Ni<sub>4</sub>Zn(10-11) (R-3m), 6.5 Å thick film
functional: r2SCAN
WF: 4.47 eV

ordered In<sub>0.75</sub>Al<sub>0.25</sub>P (R-3m)
functional: PBEsol
density of states within about 0.4 eV of the Fermi energy: 0.432 states/eV per atom